Computed values

Formula, Symmetry, Case, Method, Remark, Net p spin on the atom (in its PAW sphere) [electrons]
monoclinic HfO2, P21/c, "Al on Hf's site next to N on O's site, charge -1, spin 1/2, on the O site with 3 Hf at a mean 2.08 Å, about C1 symmetry, nucleus: O with 3 Hf at 2.03 to 2.14 Å, 2.95 Å from the atom with the most spin", HSE06, this charge is never the stable one, 0.017
alpha-quartz SiO2, P3_221, "Al–F defect pair (Al_Si–F_O), charge +1, spin 1/2, about C1 symmetry, nucleus: O with 1 Si at 1.63 Å and 1 Al at 1.70 Å, 2.62 Å from the atom with the most spin", HSE06, "HSE06, which gave the structure, may spread the hole too far", 0.287